Crystal	Case	Theory	Remark	Reaction energy for chemisorption from the gas, with reaction at the surface (negative = exothermic) [eV]
atomic O adsorbed on amorphous SiO2 with 2.1 OSiMe3 and 2.1 OH per nm²	coverage 0.69 per nm², reacted: CH3O (with CH3 from the surface, on Si)	RPBE-D3//r2SCAN+rVV10	not checked against measurements; one small patch, and a learned potential made the glass; the surface is metastable, as it has a lower form; other products may be lower	-5.18
HCl on clean tetragonal SrTiO3(001) with an outermost TiO2 layer	coverage 0.83 per nm², reacted: split into Cl (on Ti) and H (on O), 1 Cl-H bond opened	ωB97M-V//r2SCAN+rVV10	not checked against measurements; the real surface's reconstruction is left out; other products may be lower	-1.96
ZnMe2 adsorbed on hydroxylated wurtzite ZnO(0001), with 5.6 bridging OH per nm²	coverage 0.92 per nm², reacted: split into ZnCH3 (on O) and CH3 (on Zn), 1 Zn-C bond opened	r2SCAN+rVV10	not checked against measurements; the slab has an unscreened polarization field; other products may be lower	-1.67
C2H2 adsorbed on Si(100)-(2×1), with one Cl on each dimer atom	coverage 0.85 per nm², reacted: C2H2Cl (with Cl from the surface, on Si)	ωB97M-V//r2SCAN+rVV10	not checked against measurements; other products may be lower	-0.76
SiCl4 adsorbed on fluorinated monoclinic HfO2(001), with 7.6 bridging F per nm²	coverage 0.95 per nm², reacted: split into SiCl3 (on Hf and O) and Cl (on Hf), 1 Si-Cl bond opened	rev-vdW-DF2//r2SCAN+rVV10	not checked against measurements; one of several forms of this termination; the surface is metastable, as it has a lower form; other products may be lower	-1.31
BH3 adsorbed on Ir(111), with a quarter layer of O in fcc hollows (2×2)	coverage 0.98 per nm², reacted: split into B (on Ir and O), 2 × H (on Ir) and OH (with O from the surface, unbound), 3 B-H bonds opened	r2SCAN+rVV10	not checked against measurements; counts from the monomer, though the vapour can be largely dimers; other products may be lower	-4.79
CF adsorbate on non-crystalline Al2O3 with an areal density of 7.2 OH groups per nm²	coverage 0.90 per nm², reacted: split into C (on O) and F (on Al), 1 C-F bond opened	rev-vdW-DF2//r2SCAN+rVV10	not checked against measurements; one small patch, and a learned potential made the glass; the surface is metastable, as it has a lower form; other products may be lower	-2.39
acetylacetone (enol) adsorbed on TiN(111), with a full layer of O in the places of the next N	coverage 1.08 per nm², reacted: split into C5H7O2 (on Ti) and H (on O), 1 O-H bond opened	vdW-DF2	not checked against measurements; an idealized termination; other products may be lower	-2.09
SiH2Cl2 on unpassivated, bare Ru(0001)	coverage 0.99 per nm², reacted: split into SiCl2 (on Ru) and 2 × H (on Ru), 2 Si-H bonds opened	vdW-DF2	the same calculation in r2SCAN+rVV10 missed its lab check	-1.83
Si2H6 adsorbate on a bare germanium (100) substrate, p(2×2) buckled-dimer surface	coverage 0.78 per nm², reacted: split into 2 × SiH3 (on Ge), 1 Si-Si bond opened	HSE06-D3//r2SCAN+rVV10	the same calculation in r2SCAN+rVV10 missed its lab check; other products may be lower	-2.14
BH3 adsorbed on hydroxylated anatase TiO2(001), with 4.7 terminal OH per nm²	coverage 0.78 per nm², reacted: split into BH (on O) and H2 (unbound), 2 B-H bonds opened and 1 H-H bond formed	HSE06-D3//r2SCAN+rVV10	not checked against measurements; electrons probably enter the slab's conduction band, so it's sensitive to the cell and method; the real surface's reconstruction is left out; counts from the monomer, though the vapour can be largely dimers; other products may be lower	-0.79
SiMe2(NMe2)2 adsorbed on bare β-Ga2O3(010)	coverage 0.73 per nm², reacted: split into SiC4H12N (on Ga and O) and C2H6N (on Ga), 1 Si-N bond opened	r2SCAN+rVV10	not checked against measurements; the surface is metastable, as it has a lower form; other products may be lower	-4.16
AlMe2Cl adsorbed on bare C54-TiSi2(001)	coverage 0.64 per nm², reacted: its Cl on 1 Ti, 2 of its C on 1 Ti, its Al on 2 Si and 2 Ti, 2 of its H on 1 Ti, inserted into a surface bond, and in the surface 2 Si-Si and 2 Si-Ti bonds opened and 1 Si-Ti and 1 Si-Si bonds formed	rev-vdW-DF2	not checked against measurements; the thin slab distorts; counts from the monomer, though the vapour can be largely dimers; the surface is metastable, as it has a lower form; other products may be lower	-2.18
InMe3 adsorbed on bare GaN(10-10)	coverage 1.01 per nm², reacted: split into InCH3 (on Ga and N), CH3 (on N) and CH3 (on Ga), 2 In-C bonds opened	RPBE-D3//r2SCAN+rVV10	not checked against measurements; other products may be lower	-3.17
WCl6 adsorbed on bare monoclinic ZrO2(-111)	coverage 0.75 per nm², reacted: split into WCl5 (on O and Zr) and Cl (on Zr), 1 W-Cl bond opened	HSE06-D3//r2SCAN+rVV10	not checked against measurements; other products may be lower	-3.84
GeH4 adsorbed on bare AlN(10-10)	coverage 1.08 per nm², reacted: split into GeH3 (on N) and H (on Al), 1 Ge-H bond opened	rev-vdW-DF2//r2SCAN+rVV10	not checked against measurements; other products may be lower	-1.88